Computed values

| crystal | method | remark | result |
|---|---|---|---|
| the gas-phase reaction B(NH2)(NMe2)2 → B(NH2)(NMe2) + NMe2 | a collision-limit estimate on ωB97M-V//PBE0-D3(BJ) | not checked against measurements | upper bound on log10(k∞/s⁻¹) at 200 °C -30.7; upper bound on log10(k∞/s⁻¹) at 300 °C -21.8; upper bound on log10(k∞/s⁻¹) at 400 °C -15.6 |
| the gas-phase reaction [Cd(NEtMe)2]2 → 2 Cd(NEtMe)2 | a collision-limit estimate on ωB97M-V//PBE0-D3(BJ) | not checked against measurements | upper bound on log10(k∞/s⁻¹) at 200 °C 3.6; upper bound on log10(k∞/s⁻¹) at 300 °C 6.5; upper bound on log10(k∞/s⁻¹) at 400 °C 8.6 |
| the gas-phase reaction NbHCl4 → NbCl4 + H | a collision-limit estimate on CCSD(T)//PBE0-D3(BJ) | not checked against measurements | upper bound on log10(k∞/s⁻¹) at 200 °C -4.8; upper bound on log10(k∞/s⁻¹) at 300 °C -1.1; upper bound on log10(k∞/s⁻¹) at 400 °C 1.5 |
| gas-phase reaction [Ca(NH2)2]2 → 2 Ca(NH2)2 | a collision-limit estimate on ωB97M-V//PBE0-D3(BJ) | not checked against measurements | upper bound on log10(k∞/s⁻¹) at 200 °C -12.2; upper bound on log10(k∞/s⁻¹) at 300 °C -6.6; upper bound on log10(k∞/s⁻¹) at 400 °C -2.7 |
| gas-phase reaction ZnI2 → ZnI + I | a collision-limit estimate on ωB97M(2)//PBE0-D3(BJ) | not checked against measurements | upper bound on log10(k∞/s⁻¹) at 200 °C -17.7; upper bound on log10(k∞/s⁻¹) at 300 °C -11.6; upper bound on log10(k∞/s⁻¹) at 400 °C -7.4 |
| gas-phase reaction Ta(NMe2)2 → Ta(NMe2) + NMe2 | a collision-limit estimate on ωB97M(2)//PBE0-D3(BJ) | not checked against measurements | upper bound on log10(k∞/s⁻¹) at 200 °C -26.0; upper bound on log10(k∞/s⁻¹) at 300 °C -18.1; upper bound on log10(k∞/s⁻¹) at 400 °C -12.5 |
| gas-phase reaction Si(vinyl)F3 → SiF3 + vinyl | a collision-limit estimate on ωB97M(2)//PBE0-D3(BJ) | not checked against measurements | upper bound on log10(k∞/s⁻¹) at 200 °C -31.1; upper bound on log10(k∞/s⁻¹) at 300 °C -22.4; upper bound on log10(k∞/s⁻¹) at 400 °C -16.2 |
| the gas-phase reaction SeH(vinyl) → SeH + vinyl | a collision-limit estimate on ωB97M(2)//PBE0-D3(BJ) | not checked against measurements | upper bound on log10(k∞/s⁻¹) at 200 °C -16.5; upper bound on log10(k∞/s⁻¹) at 300 °C -10.5; upper bound on log10(k∞/s⁻¹) at 400 °C -6.3 |
| gas-phase reaction Ge(NMe2)(OiPr)3 → Ge(OiPr)3 + NMe2 | a collision-limit estimate on ωB97M-V//PBE0-D3(BJ) | not checked against measurements | upper bound on log10(k∞/s⁻¹) at 200 °C -14.6; upper bound on log10(k∞/s⁻¹) at 300 °C -8.4; upper bound on log10(k∞/s⁻¹) at 400 °C -4.2 |
| the gas-phase reaction ZrCp2Cl2 → ZrCp2Cl + Cl | a collision-limit estimate on r2SCAN-D4//PBE0-D3(BJ) | not checked against measurements | upper bound on log10(k∞/s⁻¹) at 200 °C -29.7; upper bound on log10(k∞/s⁻¹) at 300 °C -21.5; upper bound on log10(k∞/s⁻¹) at 400 °C -15.8 |
| gas-phase reaction MoPhCl5 → MoCl5 + Ph | a collision-limit estimate on PBE0-D3(BJ) | not checked against measurements; at the collision or kT/h limit | upper bound on log10(k∞/s⁻¹) at 400 °C 13.1 |
| the gas-phase reaction Sc(OtBu)3 → Sc(OtBu)2 + OtBu | a collision-limit estimate on ωB97M(2)//PBE0-D3(BJ) | not checked against measurements | upper bound on log10(k∞/s⁻¹) at 200 °C -34.3; upper bound on log10(k∞/s⁻¹) at 300 °C -25.0; upper bound on log10(k∞/s⁻¹) at 400 °C -18.5 |